r2SCAN, averaged at 300 K predicts that Ca$_2$HgBr$_6$ in R$\bar{3}$ has a mean hole effective mass m$_h$* of 5.02 m₀.
Our DFT code (r2SCAN) gives the TiC electrode on a bilayer dielectric of 1.8-nm-thick HfO$_2$ and 0.7-nm-thick SiO$_2$ with 3 carbon atom(s) in the oxygen plane and 4 hafnium atom(s) in the contact plane a Vth of 0.373 V, a log₁₀ of the leakage current density through the gate stack of -4.25 A/cm², a channel charge Q$_{ch}$/q of 4.82 10¹²/cm² and an effective work function φ$_{eff}$ of 4.58 eV.
PBE gives the (001) surface of Ti2Ta in I4/mmm a surface energy of 1.5 J/m².
vdW-DF-cx predicts that YHCl in R-3m has a volume per atom of 18 Å^3/atom.
VASP (PBEsol with hybrid band edges) predicts that Ga-doped (10^19.95 cm⁻³) GeSi with x_Si = 37% and a growth temperature of 650 °C has a log₁₀ of the free-hole density n$_h$ in cm⁻³ of 19.95, a log10 of the solid solubility limit in atoms/cm³ of 20.00 and a dopant supersaturation of -0.0228 eV.
r2SCAN gives Ca$_2$CuSi in Amm2 a density of 2.96 g/cm^3, a ΔE vs. competing phases of 61 meV atom⁻¹, a cohesive energy of 3.55 eV atom⁻¹ and a total DOS at the Fermi energy of 0.47 per eV per atom.
r2SCAN gives ThCr2Si2-type BaRh$_2$As$_2$ in I4/mmm a net magnetic moment μ of 0.0 μ_B/atom.
r2SCAN gives HfO2: polar orthorhombic HfO2 with 1 C and 3 Si added, and 3 Hf removed, structure ec0b31 an energy relative to the initial configuration of -0.22 eV.
PBEsol gives AgCuZnBr4 in Pc a net magnetic moment μ of 0.0 μ_B/atom.
r2SCAN gives Au2In4GaAl in Amm2 a heat of formation of -0.2 eV atom⁻¹.
r2SCAN gives RbLiO in Pnma a density of 3.56 g/cm^3, a ΔE vs. competing phases of 0 meV atom⁻¹ and a cohesive energy of 3.24 eV atom⁻¹.
In experiments on AgF (Fm-3m), the smallest direct gap is 4.63 eV (single crystal, direct transition at zone centre) and the band gap is 2.8 eV (rocksalt, indirect). HSE06 gives rock-salt AgF in Fm-3m a calculated minimum direct energy gap of 3.05 eV and a calculated band-gap energy (incl. SOC) of 1.31 eV.
VASP (PBE) predicts that type-A epitaxial IrSi$_2$ on 3 × 10²⁰ cm⁻³ doped Si has an energy depth of E$_F$ within the slab's own electronic bands of 0.00 eV, a log10 of the n-type specific contact resistivity of -9.36 Ω cm² and a log₁₀ of the contact resistivity for p-type doping of -8.48 Ω cm².
r2SCAN gives a (10$\bar{1}$1)-oriented Zr$_5$Sn$_4$ surface in P6$_3$/mcm a surface energy of 1.5 J/m².
r2SCAN predicts that Ca$_3$Ag$_2$Si$_4$ in P$\bar{6}$2m has a net magnetic moment μ of 0.0 μ_B/atom.
PBE gives the HO–Si–Si–H surface dimer a ΔE(strain + steric) of 0.03 eV per dimer and an ionization energy of 4.42 eV.
r2SCAN+rVV10 predicts that Cs2PdP2 in Cmcm has a net magnetic moment μ of 0.0 μ_B/atom.
r2SCAN gives Ca$_2$(PO$_4$)Cl in Pbcm a calculated bandgap energy of 6.1 eV.
In the lab, MgI2 (P-3m1) shows a density of 4.43 g/cm³ (observed density) and a cohesive energy of 180 kcal/mol. r2SCAN+rVV10 predicts that CdI2-type MgI$_2$ in P$\bar{3}$m1 has a density of 4.49 g/cm^3, a ΔE vs. competing phases of -654 meV atom⁻¹ and a cohesive energy of 2.80 eV atom⁻¹.
PBE predicts that LiBaPtGe in P2$_1$/m has a heat of formation of -0.6 eV atom⁻¹.
r2SCAN+rVV10 predicts that LiTaWO$_6$ in R3 has a density of 7.58 g/cm^3, a ΔE vs. competing phases of 21 meV atom⁻¹ and a cohesive energy of 6.63 eV atom⁻¹.
r2SCAN gives BaScCu$_8$ in R$\bar{3}$m (without spin polarization) a heat of formation of 0.0 eV atom⁻¹.
r2SCAN predicts that Pt3In4 in C2/m has a net magnetic moment μ of 0.0 μ_B/atom.
HSE06 predicts that LiSO$_3$Cl in C2/m has a calculated minimum direct energy gap of 6.44 eV.